Simulation summary

RbBS$_{3}$ (space group P2$_{1}$/c), (001) face, slab thickness = 11.2 Å by WC -> electron affinity 2.47 eV
Pd3AuBi2Sb6 (space group R-3), Sn substituting for Bi, 1 in 8 by mBEEF (remark: doubtful: it includes the strain energy of another functional's geometry) -> substitution energy -0.15 eV
PbCdSn$_{2}$SeS$_{3}$ (space group Cm) by DFT (PBEsol) -> mean distance from Se to its 6 nearest neighbours 2.927 Å, mean distance from S to its 6 nearest neighbours 2.875 Å
Y$_{2}$PdGa (space group Fm$\bar{3}$m), neutral vacancy on the Pd sublattice, pure-element reservoirs, 32-atom supercell by hybrid DFT (HSE06) (remark: doubtful: it includes the strain energy of another functional's geometry) -> formation energy 2.12 eV
SrCuPtGe$_{2}$ (space group I$\bar{4}$m2), (100) face, slab thickness = 6.4 Å by hybrid DFT (HSE06) (remark: doubtful: it includes the strain energy of another functional's geometry) -> surface energy 0.94 J/m²
ordered BaS$_{0.25}$Se$_{0.75}$ (space group R$\bar{3}$m), (11$\bar{2}$0) face, slab thickness = 6.9 Å by DFT (PBEsol) -> ionization energy 3.55 eV
Y$_{2}$Au$_{3}$AgGa$_{4}$ (space group P$\bar{4}$m2), neutral Au on the Y site, 30-atom supercell by hybrid DFT (HSE06) -> density of states within about 0.4 eV of the Fermi level 0.356 states/eV per atom
BaMgAg (space group I4/mmm), (100) face, slab thickness = 4.7 Å by DFT (PBEsol) -> density of states within about 0.2 eV of the Fermi level 0.728 states/eV per atom
Te$_{3}$Se$_{8}$IO$_{3}$ (space group P1), pair in the far arrangement by PBE0 -> computed widest gap near the Fermi level 1.785 eV, computed gap between filled and empty levels 1.785 eV
Ag (space group Fm-3m), Lu substituting for Ag, 1 in 27 by DFT (r2SCAN) -> lattice constant a 4.127 Å, mean distance from the doped site to its 12 nearest neighbours 2.945 Å, change in volume per atom 1.791 %
Ga$_{3}$Al$_{3}$PAs$_{5}$ (space group P1), S substituting for As (site 2 of 5), 1 out of 10 by AM05 (remark: doubtful: it includes the strain energy of another functional's geometry) -> substitution energy 0.19 eV
RbReO4 (space group I41/a), (001) surface, 6.5 Å film by DFT (r2SCAN) -> ionization energy 7.73 eV
Sn3GeSi2N8 (space group R3m), C substituting for N (next to 2 Si and 2 Sn), 1 in 16 by DFT (r2SCAN) -> substitution energy 3.09 eV
Yb$_{2}$Pd$_{2}$In (space group P4/mbm), neutral Yb on the In site, pure-element reservoirs, 40-atom supercell by DFT (r2SCAN) (remark: doubtful) -> formation energy 0.36 eV
WAl$_{5}$ (space group P6$_{3}$22), Pt substituting for Al (site 3 of 3), 1 out of 30 by DFT (PBEsol) -> substitution energy -1.16 eV
cobalt(II) hexafluoroantimonate (space group P$\bar{1}$), sheet, layer count 2 by DFT (r2SCAN) -> electron affinity 6.38 eV